We ran HISS on the (010) surface of FeCoSi (space group Pnma) (3.7 Å thin film) and found that its mean density of states in a window of roughly ±0.2 eV centred on EF is 0.194 states/eV per atom, its DOS spin polarization near EF is 43.46 % and its maximum site-projected spin moment is 3.130 Bohr magnetons.